compound & space group & case & theory & remark & result & measured \\
\hline
In₅GaSb₆ & Pm & uniaxial [010] strain of +2.4%, laterally clamped & PBE+D3 & - & calculated bandgap 0.00 eV & - \\
NaLiFe₂P₂ & P4mm & - & SCAN & - & average DOS within approximately ±0.2 eV of the Fermi level 0.401 states/eV per atom & - \\
beta-Li3PO4 & Pmn21 & +1.6% uniaxial strain along [001] & DFT (PBEsol) & - & directionally averaged hole effective mass (harmonic mean) 3.321 m_0 & - \\
Cd₂SeTe & R3m & - & DFT (PBE) & - & E_f -0.53 eV/atom & - \\
SiO₂ & Pna2₁ & uniaxially strained by -1.5% along [001] & DFT (PBE) & doubtful & directionally averaged hole effective mass (harmonic mean) 2.268 m_0 & - \\
TlSe & P63/mmc & +0.5% biaxial strain in the (0001) plane & DFT (PBEsol) & - & average DOS within approximately ±0.2 eV of the Fermi level 0.518 states/eV per atom; average Fermi velocity 5.596 10⁵ m/s & - \\
IrCo₂ & P3̄m1 & ε_biax = +1.6% in the (0001) plane & DFT-LDA & - & total magnetic moment per atom 1.01 μ_B/atom & - \\
1T-SnSe₂ & P3̄m1 & - & hybrid DFT (HSE06) & - & calculated direct band gap 1.389 eV & smallest direct gap 1.62 eV (CdI2 type (C6), direct transition, optical absorption) \\
W₂PtNi & Pmmm & (001) in-plane biaxial strain of +1.5%, no out-of-plane cell relaxation & EAM (force field) & - & elastic strain energy 8.040 meV/atom; mean in-plane normal stress in the tension-positive convention 5.463 GPa & - \\
Nb₂CN & Cmmm & [010], [001] shear strain component = +0.75% & DFT (PBEsol) & - & nearest-neighbor distance averaged over all atoms 2.176 angstrom; minimum first-shell distance around Nb 2.137 angstrom; distance from niobium to the furthest atom in its first coordination sphere 2.272 angstrom & - \\
GaAl₂B₂N₅ & Cm & uniaxially strained by +2% along [001] & DFT (PBEsol) & - & lattice parameter along the a axis 14.90 angstrom; b 2.857 angstrom; length of lattice vector c 4.267 angstrom; theoretical density 4.106 g/cc; nearest-neighbor distance averaged over all atoms 1.691 angstrom; minimum first-shell distance around N 1.566 angstrom & - \\
NiPS₃ & C2/m & ε_biax = +0.5% in the (001) plane & r²SCAN+rVV10 & - & cell volume per atom 18.6 A^3/atom & - \\
Bi₂BrICl₄ & - & isolated sheet, +1% in-plane biaxial strain & DFT (PBEsol) & - & electron band mass 0.70 m_0 & - \\
TaMoPt₂Se₈ & P6̄m2 & - & GFN1-xTB (tight binding) & doubtful: it relaxed to a cell whose proportions differ from the given one's by over 8% & cell volume per atom 17.3 A^3/atom & - \\
CrMn₅GaGe & Amm2 & [001], [010] shear strain component = +5.4% & SCAN & doubtful & total magnetic moment per atom 0.96 μ_B/atom & - \\
In₂GaAlO₆ & Cm & - & DFT (PBE) & - & directionally averaged hole effective mass (harmonic mean) 2.772 m_0 & - \\